MoO2Cl2* + Al* → MoO2Cl* + AlCl* on Mo(110) (14.3 Al/nm² precoverage), supercell area of 1.12 nm² by r2SCAN+rVV10//rev-vdW-DF2 (remark: the same calculation in rev-vdW-DF2 missed its lab check on clean surfaces' barriers; the barrier may be too low, as DFT didn't follow the whole path; the clean surface was searched harder than the layer) => change in apparent activation energy relative to the clean surface, both measured from the gas phase 1.61 eV
reaction Ir(C2H4)2(acac)* → Ir(CH3C(O)CC(CH3)O)(C2H4)2* + H* on Ir(211) precovered with 2.2 Si per nm², 1.82 nm² cell, acac: acetylacetonate by optB88-vdW//rev-vdW-DF2 (remark: the same calculation in rev-vdW-DF2 missed its lab check on clean surfaces' barriers; the clean surface's value is doubtful; it binds differently on the clean surface) => change in apparent activation energy relative to the clean surface, both measured from the gas phase -0.53 eV
reaction SiHCl3* → SiCl3* + H* on Si-terminated C54-TiSi2(111) precovered with 3.9 (Cp) per nm², supercell area of 1.82 nm² by r2SCAN+rVV10//rev-vdW-DF2 (remark: the same calculation in rev-vdW-DF2 missed its lab check on clean surfaces' barriers; the layer has a lower arrangement that the search missed; DFT didn't follow the whole path; the saddle is mainly another motion than the bond's breaking; the clean surface's cell may differ in width; the clean surface's value is doubtful; it binds differently on the clean surface) => change in apparent activation energy relative to the clean surface, both measured from the gas phase 1.89 eV
reaction Rh(cod)(Cp)* → Rh(cyclo[CCHCHCHCH])(cod)* + H* on Rh(111) precovered with 7.6 O per nm², 1.57 nm² cell, cod: 1,5-cyclooctadiene by r2SCAN+rVV10//rev-vdW-DF2 (remark: the same calculation in rev-vdW-DF2 missed its lab check on clean surfaces' barriers; the layer has a lower arrangement that the search missed; the layer rearranges into a higher form than its reference, and a lower one may exist; the search may have missed a lower arrangement of the layer; the slab's lower magnetic state isn't used) => change in apparent activation energy relative to the clean surface, both measured from the gas phase 0.29 eV
reaction Ru(Me-amd)2(CO)2* → Ru(CH3NC(CH3)NCH2)(Me-amd)(CO)2* + H* on Ru(10-15) precovered with 5.9 Al per nm², 1.69 nm² cell, Me-amd: N,N'-dimethylacetamidinate by optB88-vdW//rev-vdW-DF2 (remark: the same calculation in rev-vdW-DF2 missed its lab check on clean surfaces' barriers; it binds differently on the clean surface) => change in apparent activation energy relative to the clean surface, both measured from the gas phase 1.25 eV
surface SiH3N(CH3)2 splitting into N(CH3)2 and SiH3, all adsorbed, on Co/Si-terminated CoSi(100) precovered with 1.3 iPr-amd per nm², 1.56 nm² cell, iPr-amd: N,N'-diisopropylacetamidinate by RPBE//rev-vdW-DF2 (remark: the program warned about an electronic state; only an estimate, as no saddle converged; the clean surface's cell may differ in width) => change in apparent activation energy relative to the clean surface, both measured from the gas phase 1.49 eV
elementary step SiH2Cl2* → SiHCl2* + H* on CoSi2(111) (Si termination) with acac pre-adsorbed at 3.4 per nm², 1.49 nm² cell, acac: acetylacetonate by optB88-vdW//rev-vdW-DF2 (remark: the same calculation in rev-vdW-DF2 missed its lab check on clean surfaces' barriers; the layer has a lower arrangement that the search missed; the surface itself rearranges; counts from the reactant's rearranged layer; the top may be too high, as its layer is in a higher form than the reactant's; the clean surface's cell may differ in width; the clean surface's value is doubtful) => change in apparent activation energy relative to the clean surface, both measured from the gas phase 0.32 eV
elementary step Al(CH3)2Cl* → Al(CH3)Cl* + CH3* over the Al/Sc termination of Al3Sc(111) after deposition of 16.4 Al atoms per nm², supercell area of 1.16 nm² by optB88-vdW//rev-vdW-DF2 (remark: the same calculation in rev-vdW-DF2 missed its lab check on clean surfaces' barriers; the saddle has no imaginary mode on a rigid slab; the surface itself rearranges; it binds differently on the clean surface) => change in apparent activation energy relative to the clean surface, both measured from the gas phase -0.32 eV
the reaction MoF6* → MoF5* + F* on Si-terminated Mo3Si(110) precovered with 5.2 I per nm², 1.35 nm² cell by optB88-vdW//rev-vdW-DF2 (remark: the same calculation in rev-vdW-DF2 missed its lab check on clean surfaces' barriers; it binds differently on the clean surface) => change in apparent activation energy relative to the clean surface, both measured from the gas phase 0.10 eV
AlH(CH3)2* → AlH(CH3)* + CH3* step on a mixed Al/Ni-terminated NiAl(110) slab carrying 2.4 co-adsorbed acac per nm², 1.64 nm² cell, acac: acetylacetonate by RPBE//rev-vdW-DF2 (remark: the clean surface's cell may differ in width) => change in apparent activation energy relative to the clean surface, both measured from the gas phase 0.70 eV
reaction Ti(N(CH3)2)2Cl2* → Ti(N(CH3)2)Cl2* + N(CH3)2* on Al-terminated γ-TiAl(110) precovered with 3.7 N(CH3)2 per nm², supercell area of 1.37 nm² by optB88-vdW//rev-vdW-DF2 (remark: the same calculation in rev-vdW-DF2 missed its lab check on clean surfaces' barriers; the layer rearranges into a higher form than its reference, and a lower one may exist; it binds differently on the clean surface) => change in apparent activation energy relative to the clean surface, both measured from the gas phase 3.48 eV
SiH2I2* → SiH2I* + I* on Br-precovered, Si-terminated TaSi2(10-12) (7.9 Br/nm²), supercell area of 1.53 nm² by r2SCAN+rVV10//rev-vdW-DF2 (remark: the same calculation in rev-vdW-DF2 missed its lab check on clean surfaces' barriers; the layer has a lower arrangement that the search missed; the surface itself rearranges; the layer rearranges into a higher form than its reference, and a lower one may exist; may include a further rebuilding of the surface; only an estimate, as no saddle converged; it binds differently on the clean surface) => change in apparent activation energy relative to the clean surface, both measured from the gas phase 3.43 eV
reaction IrCl(CO)3* + Al* → Ir(CO)3* + AlCl* on Al/Ir-terminated IrAl(110) precovered with 3.9 Al per nm², supercell area of 1.02 nm² by r2SCAN+rVV10//rev-vdW-DF2 (remark: the same calculation in rev-vdW-DF2 missed its lab check on clean surfaces' barriers; only an estimate, as no saddle converged; the clean surface's cell may differ in width; the clean surface's value is doubtful; the top lies below the separated reactants or products) => change in apparent activation energy relative to the clean surface, both measured from the gas phase 0.52 eV
reaction Ni(CH2CHCH2)(Cp)* → Ni(CH2CHCH)(Cp)* + H* on Ni/Si-terminated NiSi(111) precovered with 1.7 CH2CHCH2 per nm², supercell area of 1.16 nm² by rev-vdW-DF2 (remark: this method missed its lab check on clean surfaces' barriers; the clean surface was searched harder than the layer; it binds differently on the clean surface) => change in apparent activation energy relative to the clean surface, both measured from the gas phase -0.05 eV
reaction H2* + Cl* → HCl* + H* on Si-terminated tetragonal MoSi2(112) precovered with 8.1 Cl per nm², supercell area of 1.24 nm² by rev-vdW-DF2 (remark: this method missed its lab check on clean surfaces' barriers; the layer has a lower arrangement that the search missed; the surface itself rearranges; the layer rearranges into a lower form than its reference; may include a further rebuilding of the surface) => change in apparent activation energy relative to the clean surface, both measured from the gas phase 1.34 eV